optB88-vdW on rev-vdW-DF2 geometries run on clean β-Ga2O3 (010) surface, ordered monolayer of the thiol C8H18S (R-SH → RS* + H*, R = octyl, H* on a surface anion), coverage 4.37 molecules nm⁻², 3 per surface cell (remark: this kind of calculation missed its lab check; such changes were mostly too negative) finished: work function change upon coating (vacuum level shift, no band bending) = -1.44 eV
r²SCAN+rVV10 run on short-circuited thin-film capacitor of (001)-oriented P4mm KNbO3 contacted by the SrO planes of two SrNbO3(001) electrodes, 17 cation planes thick, ending in NbO2, cubic perovskite SrNbO3 strained to fit the film, started as one domain, polarity named as it started, planes counted from the interface that the polarization points away from (remark: not checked against measurements; the film split into two opposed domains, so its polarization and field are only means) finished: avg. cation Bader charge, cation plane no. 1 = 2.72 e, avg. cation Bader charge, cation plane no. 2 = 0.83 e, avg. cation Bader charge, cation plane no. 3 = 2.79 e, avg. cation Bader charge, cation plane no. 4 = 0.83 e, avg. cation Bader charge, cation plane no. 5 = 2.82 e, avg. cation Bader charge, cation plane no. 6 = 0.83 e
rev-vdW-DF2 run on the reaction Rh(MeCp)(chd)* + O* → Rh(cyclo[C(CH2)CHCHCHCH])(chd)* + OH* on Rh(211) precovered with 7.9 O per nm², 1.78 nm² cell, chd: 1,3-cyclohexadiene (remark: this method missed its lab check on clean surfaces' barriers; the layer rearranges into a higher form than its reference, and a lower one may exist; an adsorbate's ring lies on the surface, and has nearly left its metal) finished: activation barrier from reactants adsorbed at infinite separation = 0.85 eV
rev-vdW-DF2 run on RuF5* on CsCl-structured RuSi(110), Ru/Si-terminated, precovered with 10.3 F nm⁻², slab area 0.97 × 10⁻¹⁴ cm² per cell (remark: the surface itself rearranges; the layer rearranges into a lower form than its reference; an adsorbed state may be short-lived; the layer has a lower arrangement that the search missed; the search may have missed a lower arrangement of the layer; may include a further rebuilding of the surface; the layer is metastable) finished: sum of net atomic Bader charges over the adsorbate = -1.91 e, ΔΦ (after minus before adsorption) = 0.35 eV, largest harmonic frequency of the adsorbed species = 610 1/cm
DD-PBE0 on HSE06 geometries run on cubic Y2O3, defect pair of a Ca-on-Y substitution and a F-on-O substitution, S = 1/2 center of charge -1 and roughly C1 symmetry, on the Y site coordinated by 6 O at 2.28 Å on average finished: integrated spin density summed over all Ca sites = 0.00 electrons, integrated spin density summed over all F sites = 0.09 electrons, integrated spin density summed over all O sites = 0.34 electrons, integrated spin density summed over all Y sites = 0.56 electrons
HSE06 ΔSCF on r²SCAN+rVV10 geometries run on bare (10-10) face of GaN, surface Ga atom (bonded to 3 N, and to Cl of the adsorbate; 0.1 Å below the adsorbate-free surface's top heavy atom; one of 2 alike) beside reacted Si2Cl6 (split into Cl4Si2 (on Ga and N) and 2 × Cl (on Ga)), surface coverage 1.01 nm⁻² (remark: its lab check passed, but had no case like this; its calibration, in a metal, may not carry over; other products may be lower) finished: Ga 2p3/2 core-level binding energy (CLBE, from the surface's pre-adsorption vacuum level, aligned to one measured peak) = 1122.86 eV
r²SCAN+rVV10 run on (001)-oriented o-ZrO2 (Pca2_1) between two shorted LaNiO3(001) electrodes terminated by NiO2 planes, 8 cation monolayers, strained cubic perovskite LaNiO3 fitted to the film, sharp single-domain model, polarization zero in cubic fluorite (remark: not checked against measurements; the electrode is strained by up to 5.7%; an electrode reconstructed; sensitive to spin; carriers spilled into the film in r2SCAN+rVV10, so barriers and fields reflect a pinned band edge, not the interface) finished: electric displacement D at the film center = 50.9 μC/cm²
HISS run on 3C-SiC, Mn-on-Si substitution, spin magnetic moments of 4 and 5 μB in charge states -1 and -2, respectively (remark: such values missed their lab check) finished: PL band width W(0 K) for hole capture by the -2 state = 0.36 eV
DFT-HSE06 run on diamond-cubic Ge, defect pair of substitutional S and the O interstitial, at the measured lattice, charge +1, spin 1/2, about C1 symmetry, nucleus: Ge with 4 Ge at 2.43 to 2.45 Å, 2.43 Å from the atom with the most spin (remark: rough, as it's sensitive to the k-mesh; the isotropic part lacks core polarization) finished: isotropic hyperfine coupling A_iso of the ⁷³Ge nucleus = -7.90 MHz, ⁷³Ge axial hyperfine parameter b (defined by A∥ = a + 2b) = -1.52 MHz
G0W0@ωB97X-D3(BJ)//ωB97X-D3(BJ) run on gaseous AlCl2(Me-amd), name: dichloro(N,N'-dimethylacetamidinato)aluminium (remark: not checked against measurements) finished: negative of the energy of occupied level 2 relative to vacuum, counted from the highest, degenerate levels grouped = 10.9 eV, negative of the energy of occupied level 3 relative to vacuum, counted from the highest, degenerate levels grouped = 11.2 eV, negative of the energy of occupied level 4 relative to vacuum, counted from the highest, degenerate levels grouped = 11.3 eV, negative of the energy of occupied level 5 relative to vacuum, counted from the highest, degenerate levels grouped = 11.3 eV, negative of the energy of occupied level 6 relative to vacuum, counted from the highest, degenerate levels grouped = 12.1 eV, negative of the energy of occupied level 7 relative to vacuum, counted from the highest, degenerate levels grouped = 12.2 eV
HSE06 ΔSCF on r²SCAN geometries run on amorphous phase of In-Ga-Zn-O with 5:1:6 cation stoichiometry, O atom (neighbours In at 2.06 Å (which has 6 O), In at 2.08 Å (5 O), In at 2.14 Å (6 O); 3.62 Å from the defect) at an O vacancy (charge 0; the missing O was bonded to 4 Zn; nearest metals Zn at 1.5 Å, Zn at 1.6 Å, Zn at 1.7 Å, Zn at 2.9 Å and Zn at 3.2 Å) (remark: not checked against measurements; a learned potential made the glass) finished: O 1s core-level binding energy shift relative to the O average in the defect-free film = -0.32 eV
ωB97M-V/SMD//B3LYP-D4 run on the aqueous cleavage of the Ge-O bond of Ge(OH)3-OSiH3 (a cluster model of SiGe's oxide) by HF, no further explicit waters, etchant at 1 mol/L, associative path (remark: this method missed its lab check) finished: free energy of the pre-reaction complex with respect to the isolated reactants at 25 °C = 6.8 kJ/mol, ΔG‡(TS1) vs. separated reactants (Ge–F formation + H transfer, 25 °C) = 68.9 kJ/mol, free energy of intermediate 1 (adduct) at 25 °C with respect to the separated reactants = -12.0 kJ/mol, G(TS2) − G(separated reactants) for H transfer at 25 °C = 70.1 kJ/mol, Gibbs free energy of the second intermediate (adduct) relative to the separated reactants at 25 °C = 6.3 kJ/mol, free energy of the third transition state (Ge-O bond breaking) with respect to the isolated reactants at 25 °C = 7.5 kJ/mol
LAK on r²SCAN geometries run on a-In-Ga-O (cation ratio In:Ga = 3:1), O atom (bonded to 3 In; 3.77 Å from the defect) at an O vacancy holding one H (charge -1; as H on metal; the missing O was bonded to 3 In and 1 Ga; nearest metals In at 2.1 Å, In at 2.2 Å, Ga at 2.5 Å, In at 2.7 Å and In at 3.6 Å) (remark: such values missed their lab check; a learned potential made the glass; it may ionize in a larger cell; metals trap two of the electrons, and in HSE06 such forms are almost never as stable as charge +1) finished: ¹⁷O quadrupolar coupling constant C_Q = 3.79 MHz
ωB97M-V//ωB97X-D3(BJ) run on gaseous Rh(CH3)3F3 (remark: a species has a lower, rearranged form) finished: energy of the quartet relative to the doublet = 76.0 kJ/mol
r²SCAN on HSE06 geometries run on diamond cubic Si, defect pair of substitutional Au and substitutional S, charge 0, spin 1/2, about Cs symmetry, nucleus: Si with 4 Si at 2.35 to 2.36 Å, 5.86 Å from the atom with the most spin, mean of 2 alike finished: Voronoi spin population of the atom = 0.015 electrons
LAK on r²SCAN geometries run on amorphous phase of In-Ga-Zn-O with 3:1:2 cation stoichiometry, Zn atom (bonded to 4 O; 3.25 Å from the defect) at an O vacancy holding one H (charge -1; as H on metal; the missing O was bonded to 3 In and 1 Ga; nearest metals In at 2.0 Å, Ga at 2.1 Å, In at 2.2 Å, In at 2.2 Å and Zn at 3.3 Å) (remark: such values missed their lab check; a learned potential made the glass; it may ionize in a larger cell; metals trap two of the electrons, and in HSE06 such forms are almost never as stable as charge +1) finished: ⁶⁷Zn C_Q = 10.0 MHz
G0W0@ωB97X-D3(BJ)//ωB97X-D3(BJ) run on gaseous SbBr2, name: antimony dibromide (remark: not checked against measurements) finished: negative of the energy of occupied level 1 relative to vacuum, counted from the highest, degenerate levels grouped = 8.3 eV, negative of the energy of occupied level 2 relative to vacuum, counted from the highest, degenerate levels grouped = 10.4 eV, negative of the energy of occupied level 3 relative to vacuum, counted from the highest, degenerate levels grouped = 10.7 eV, negative of the energy of occupied level 4 relative to vacuum, counted from the highest, degenerate levels grouped = 11.1 eV, negative of the energy of occupied level 5 relative to vacuum, counted from the highest, degenerate levels grouped = 11.4 eV, negative of the energy of occupied level 6 relative to vacuum, counted from the highest, degenerate levels grouped = 12.0 eV
r²SCAN+rVV10 run on magnesium cluster (n = 2) on a bare ZrN(100) substrate, most stable isomer lying flat on the surface finished: minimum Mg–Mg distance within the cluster = 3.15 Å, shortest distance to a surface N atom = 2.20 Å, cluster net spin magnetic moment from Hirshfeld analysis = 0.0 μB, cluster adhesion energy referenced to the unrelaxed gas-phase cluster in its supported shape (positive means bound) = 2.93 eV
DFT-PBEsol run on one Au adatom at the A step of Ir(111), the step with a square microfacet (remark: the same calculation in r2SCAN+rVV10 missed its lab check on metal adatoms) finished: E_ad at the lower side of the step edge (isolated-atom reference, negative = stable) = -4.257 eV
rev-vdW-DF2 run on SiCl3–H bond-breaking step SiHCl3* → SiCl3* + H* on Ni-terminated δ-Ni2Si(100) (b < a < c) with 13.4 Si nm⁻² preadsorbed, slab area 1.05 × 10⁻¹⁴ cm² per cell (remark: this method missed its lab check on clean surfaces' barriers; the surface itself rearranges) finished: forward activation barrier from the adsorbed reactant = 0.52 eV, reverse activation barrier from the separately adsorbed products = 1.82 eV, transition-state energy referenced to the vapour-phase reactant = 0.04 eV
optB88-vdW on rev-vdW-DF2 geometries run on bare RuO2(110), ordered monolayer of the sulfonic acid C6H6O3S (R-SO3H → RSO3* + H*, R = phenyl, H* on a surface anion), 2.55 molecules per nm², 1 per cell (remark: not checked against measurements; r2SCAN+rVV10's magnetism here may be an artefact; without spin, though the layer may be magnetic) finished: grafting energy per molecule from the vapour onto the ungrafted surface (favourable when negative) = -3.63 eV
DFT-HSE06 run on Ga at the As site near the GaAs(110) interface with HfO2 on top, distance into GaAs from interface 1 of 7.3 Å, interface 1 being the upper (110) face of GaAs against HfO2, neighbours 4 Ga (remark: one site in one model) finished: integrated spin density in charge state -1 = 1 μB, shortest bond length of the Ga atom, to Ga, charge state -1 = 2.388 Å, IAO-based partial atomic charge on Ga at total charge -1 = -0.28 e, largest local magnetic moment by Hirshfeld analysis, on Ga, charge state -1 = 0.21 μB
DFT-r2SCAN run on P at the C site with added H near the interface between SiO2 and 4H-SiC(11-20), depth 2.1 Å in 4H-SiC, interface 1 (remark: one site in one model; not checked against measurements) finished: reaction energy ΔE for passivation with H2 molecules as the atom reservoir (ΔE < 0 if exothermic, E_F at midgap in 4H-SiC) = -0.09 eV
RPBE//r²SCAN+rVV10 run on α-phase AlF3(11-20), reaction Al* + 3 F* + 2 C2H6(g) → Al vacancy + AlF(C2H5)2(g) + 2 HF(g) at a top Al atom (originally bonded to 5 F), periodic surface cell, 1.39 nm² in area (remark: r2SCAN+rVV10 missed its lab check on which materials etch) finished: total reaction energy per atom removed = 6.03 eV
rev-vdW-DF2 run on MoBr2 adsorbed on Mo(110) precovered with 6.2 Br per nm², 1.12 nm² cell finished: shortest adsorbate-surface Mo-Mo bond length = 2.49 Å, minimum adsorbate–surface Br–Mo distance = 2.66 Å, longest Mo-Br bond length in the adsorbate = 2.51 Å
DD-r²SCAN run on zinc-blende InP in F-43m, P on In's site next to Se on P's site, in its lowest form at each charge finished: ΔV_rel (q = +1, E_F = E_V) = -0.2 Å^3, defect relaxation volume in charge state +1 at E_F = E_CBM = 13.8 Å^3, formation energy shift per percent of tensile biaxial (001) strain, q = +1, at E_F = E_V = 1 meV/%, minimum ∂E_form/∂ε over orientations, uniaxial tension along [110] with lateral relaxation, charge state +1, Fermi level at E_v = -58 meV/%, formation energy change per unit tensile strain under [110] uniaxial stress, highest value over orientations, q = +1, E_F at the valence band maximum = 59 meV/%
DFT-r2SCAN run on fcc Cu(111)/TaN(111)/fcc Cu(111) junction with 7 atomic layers of N-terminated rock-salt TaN, layers given from bottom to top, coincidence supercell of 13:9:13 surface cells, strain ≤ 1.5%, close-packed directions rotated by 14° then 14° from one crystal to the next, both leads in the same orientation (remark: this method missed its lab check; an idealized interface; a layer is distorted or partly rebuilt; counted to the lower form of the bare face) finished: work of adhesion of the interface between the lower Cu and the TaN layer = 1.42 J/m2, interfacial adhesion energy of the top Cu on TaN = 1.38 J/m2
DFT-r2SCAN run on interstitial B at the Σ5 (310)[001] symmetric tilt grain boundary in θ-CuAl2, 2.2 solute atoms per nm² (remark: may include another fault beside the boundary) finished: minimum B-Al distance = 2.11 Å, minimum B-Cu distance = 2.20 Å, QTAIM (Bader) atomic charge of the B solute = -3.01 e, extra boundary-normal displacement of the grains compared with the clean boundary (positive = expansion) = 0.12 Å
r²SCAN+rVV10 run on glassy HfAl2O5, one Ne atom, static geometry at the minimum-energy site of one simulation cell, centre 2.23 Å from the closest atom of the guest-free glass, closest contact Ne···O = 2.37 Å (remark: a learned potential made the glass) finished: Bader effective charge of neon = -0.06 e, maximum displacement magnitude among the glass matrix atoms = 0.24 Å, distortion energy of the glass matrix = 0.17 eV
r²SCAN molecular dynamics run on bare W(110), one impact of a neutral 50 eV Ar atom, incident at 30° from the normal, on a line that passes 0.55 Å from W at the top and 0.63 Å from W 2.1 Å below the top, slab at 0 K (remark: not checked against measurements; one trajectory, not a mean) finished: final number of broken substrate bonds = 0.00
DFT-HSE06 run on zinc-blende ZnS, defect pair of an Ag-on-Zn substitution and the H interstitial, ground-state configuration in each charge state (remark: not checked against measurements) finished: algebraically smallest eigenvalue of P_ij, the elastic dipole tensor, in the 0 charge state (positive if the crystal expands) = 6.9 eV, intermediate principal elastic dipole component, charge 0 (sign convention: positive = expansive) = 7.8 eV, largest eigenvalue of the defect force-dipole tensor at charge 0 (positive when the defect expands the lattice) = 7.8 eV
HSE06 at r²SCAN's lattice run on sphalerite ZnSe, defect pair of a Cl-on-Se substitution and a N-on-Se substitution, defect charge 0, Cs point symmetry finished: average N–Zn bond length (4 bonds of the defect N, 64-site supercell, single k-point) = 1.961 Å